When the etch step (*O)3Si(OCH3) + HF(g) + HF(g) → (*O)2SiF(OCH3) + *OH + HF(g) (HF breaking the Si-O back bond, with a second HF as the proton's relay) on α-cristobalite SiO2(101) with 4.9 OCH3 per nm² (1.63 nm² cell) is calculated with r²SCAN+rVV10, the Si-F distance at the transition state (a bond that the reaction forms) is 2.01 Å, the F-H distance at the transition state (a bond that the reaction forms) is 1.12 Å, the O-H distance at the transition state (a bond that the reaction forms) is 1.07 Å, the transition-state F-H bond length, shorter of the two bonds broken is 1.16 Å, the transition-state F-H bond length, longer of the two bonds broken is 1.34 Å and the scissile Si–O bond length in the transition structure is 1.77 Å.
When an ordered monolayer of the thiol C6H5F9S (R-SH → RS* + H*, R = 1H,1H,2H,2H-perfluorohexyl, H* on a surface anion) on clean AlN(10-10) is calculated with rev-vdW-DF2 (remark: this kind of calculation missed its lab check), the SAM packing density with the lowest energy per adsorbate (2.16 vs 2.59 vs 3.24) is 2.16 molecules/nm².
We ran PBEsol on r²SCAN+rVV10 geometries on a shorted capacitor of wurtzite Al0.67Sc0.33N (0001) between Pt(111) electrodes (8 cation planes thick, ordered alloy with zigzag chains of the rarer cation, fcc Pt strained to fit the film, abrupt single-domain model, with Nb in place of the metal of the electrode's first plane at its top interface, polarized away from the top interface) (remark: not checked against measurements; an electrode reconstructed) and found that its electric field in the film perpendicular to the interfaces (positive in the polarisation direction) is 7.6 MV/cm.
We ran rev-vdW-DF2 on the band of the Si-H stretch of SiH bonded to three Si (mixed with the Ge-H stretch of GeH3 bonded to Si; 3 modes per cell) at the reacting site after the step Ge2H6(g) → GeH3* + GeH3* (at two bonded surface atoms (bare Si and bare Ge)) on otherwise H-covered Si(110) (1.3 nm² cell) (remark: the product may have lower forms) and found that its intensity-weighted centroid of the harmonic frequencies is 2082 cm^-1.
We ran r²SCAN+rVV10 on an N atom (in a molecule with no bond to the surface; bonded to 2 C and W; one of 2 alike) of intact adsorbed W(NtBu)2(NMe2)2 on (0001)-oriented α-Al2O3 with its surface hydroxylated to 15.3 bridging OH per nm² (adsorbed at an areal density of 0.73/nm²) and found that its N-C bond distance is 1.46 Å, its N-W bond distance is 1.97 Å and its height relative to the topmost heavy atom of the surface before adsorption is 3.5 Å.
When chd adsorbed on Ru(0001) precovered with 1.9 (MeCp) per nm² (1.59 nm² cell, chd: 1,3-cyclohexadiene) is calculated with r²SCAN+rVV10//rev-vdW-DF2 (remark: the same calculation in rev-vdW-DF2 missed its lab check on clean surfaces; the clean surface's cell may differ in width), the change in adsorption energy relative to the clean surface (positive = weaker binding) is 0.48 eV.
When a Ga atom (bonded to 5 O; 3.77 Å from the defect) at interstitial H (charge +1; as a hydroxyl; nearest metals Ga at 2.3 Å, Ga at 2.6 Å, Ga at 2.8 Å, Ga at 2.8 Å and Ga at 2.8 Å) in a-InGaO (In:Ga = 1:5) is calculated with r²SCAN (remark: not checked against measurements; a learned potential made the glass; without the cell's charged background, about 0.2 eV higher per unit of positive charge; with the core hole its sign may differ), the initial-state Ga 1s core-level binding energy shift relative to the Ga average in the defect-free film is 0.04 eV and the change in the atom's initial-state Ga 1s binding energy on introducing the defect is 0.05 eV.
We ran RPBE//rev-vdW-DF2 on the reaction IrCl(CO)3* → Ir(CO)3* + Cl* on Ir(111) precovered with 5.8 CO per nm² (1.03 nm² cell) (remark: the layer rearranges into a higher form than its reference, and a lower one may exist) and found that its activation barrier relative to the adsorbed reactant is 0.13 eV, its TS energy vs. gas-phase reactant is 0.21 eV and its ΔE_a,app (covered − clean), with gas-phase reference states is 1.66 eV.
When NH2 on a hydroxylated MgO(111) slab, bridging OH density 13.1 nm⁻² (1.09 intact molecules per nm²) is calculated with r²SCAN+rVV10, the energy cost of deforming the surface to its adsorbed geometry is 0.08 eV, the adsorbate deformation energy is 0.00 eV, the ΔE_int of the deformed adsorbate and slab is -0.39 eV, the non-local van der Waals contribution to the adsorption energy is -0.09 eV, the change in vibrational zero-point energy (ZPE) due to adsorption is 0.07 eV and the highest-frequency harmonic mode of the adsorbate is 3418 cm^-1.
We ran LAK on r²SCAN geometries on an In atom (bonded to 5 O; 2.97 Å from the defect) at interstitial H (charge -1; as a hydroxyl; nearest metals In at 2.4 Å, In at 2.5 Å, In at 2.7 Å, In at 2.9 Å and In at 2.9 Å) in amorphous In2O3 (remark: such values missed their lab check, which had only other elements; a learned potential made the glass; it may ionize in a larger cell; metals trap two of the electrons, and in HSE06 such forms are almost never as stable as charge +1; includes a lasting rearrangement of the glass) and found that its C_Q (e²qQ/h) of ¹¹⁵In is 214 MHz.
When a C atom (bonded to 3 H and N; one of 6 alike) of intact adsorbed SiH(NMe2)3 on bare anatase TiO2(101) (coverage 0.86 per nm²) is calculated with r²SCAN on r²SCAN+rVV10 geometries (remark: at best metastable, as a reacted form is lower), the Bader charge on C in the ground state is 0.27 e, the C Bader charge (core-hole state, incl. hole charge) is -0.84 e, the number of electrons gained by the adsorbate on core-hole formation from Bader analysis, which overestimates the charge transfer is 0.14 and the initial-state ΔBE(C 1s) range across like atoms (max − min) is 0.42 eV.
We ran r²SCAN on HSE06 geometries on the titanium-nitrogen pair (Ti_Hf–N_O) in Hf1 O4 Zr1 (#7) (polar orthorhombic phase, Hf and Zr in alternate (001) planes, charge 0, spin 1/2, on the O site with 2 Hf and 1 Zr at a mean 2.11 Å, about C1 symmetry, nucleus: O with 1 Hf at 2.05 Å, 1 Ti at 2.07 Å and 1 Zr at 2.16 Å, 2.62 Å from the atom with the most spin) (remark: this charge is never the stable one) and found that its Voronoi spin population of the atom is 0.043 electrons.
When an O atom (bonded to 4 In; 3.53 Å from the defect) at interstitial H (charge +1; as a hydroxyl; nearest metals In at 2.5 Å, Ga at 2.6 Å, In at 2.7 Å, In at 2.7 Å and In at 2.7 Å) in amorphous mixed oxide of indium, gallium and zinc in the atomic proportions 3:1:1 is calculated with r²SCAN (remark: not checked against measurements; a learned potential made the glass; without the cell's charged background, about 0.2 eV higher per unit of positive charge; with the core hole its sign may differ), the initial-state O 1s core-level binding energy shift relative to the O average in the defect-free film is 1.02 eV and the change in the atom's initial-state O 1s binding energy on introducing the defect is 0.14 eV.
When monoclinic (P21/c) ZrO2 with La on 6.25% of the cation sites, Sc on 6.25% of the cation sites and compensating vacancies on 3.12% of the O sites (stress-free, one quasi-random Zr28La2Sc2O62 cell) is calculated with r²SCAN+rVV10, the ⟨ε^S⟩, static relative permittivity is 20.7, the lowest principal clamped static permittivity ε^S is 17.9, the intermediate principal value of the clamped static dielectric tensor is 21.0 and the highest principal static relative permittivity at constant strain is 23.1.
When the reaction O-H* + ZrCp(NMe2)3 → O-Zr(C5H5)(NMe2)2* + HNMe2 (first ligand exchange) on m-HfO2(-111) carrying 2.3 terminal OH/nm², 2.3 bridging OH/nm² and 2.3 H2O/nm² (surface supercell of 1.31 nm²) is calculated with r²SCAN+rVV10, the change in activation energy on including ZPE, with the adsorbed state as the initial state is -0.03 eV, the ZPE(TS) − ZPE(separated reactants) is -0.01 eV, the zero-point energy correction to the adsorption energy before reaction is 0.02 eV and the ΔE_ZPE of the overall reaction, from separated reactants to separated products is 0.01 eV.
We ran r²SCAN on H at the Σ7 (111) twist grain boundary in fcc Cu (0.86 solute atoms per nm²) (remark: this method missed its lab check) and found that its segregation energy at the most stable site, relative to the most stable site in bulk Cu (negative = bound) is -0.16 eV.